DFT results

compound  symmetry  system  functional  substitution energy E_sub [eV]
Ga2Sc5Te  Fmmm, No. 69  Zn(Ga) center, site fraction 1/8  PBEsol  0.72